First-principles data

At the PBEsol on HSE06 geometries level, Hf on Al's site next to a vacancy of Al in θ-Al2O3 (space group C2/m) (charge 0, spin 1, on the Al site with 4 O at a mean 1.77 Å and the Al site with 4 O at a mean 1.77 Å, about Cs symmetry, nucleus: Al with 4 O at 1.74 to 1.79 Å, 1.79 Å from the atom with the most spin, mean of 2 alike) (remark: the ground state is unsure) shows a ²⁷Al C_Q of -6.24 MHz and a Voronoi spin population of the atom of -0.001 electrons.